Within r2SCAN meta-GGA, an O atom (bonded to 1 Ga and 3 Zn; 3.37 Å from the defect) at interstitial H (charge -1; as a hydroxyl; nearest metals Zn at 2.7 Å, In at 2.8 Å, Ga at 2.8 Å, In at 3.0 Å and Zn at 3.1 Å) in a-InGaZnO4 at a low density of 5.24 g/cm³ (remark: such values missed their lab check; a learned potential made the glass; metals trap two of the electrons, and in HSE06 such forms are almost never as stable as charge +1; includes a lasting rearrangement of the glass) is found to have a quadrupole coupling C_Q of ¹⁷O of -2.61 MHz and a field-gradient asymmetry η of 0.89.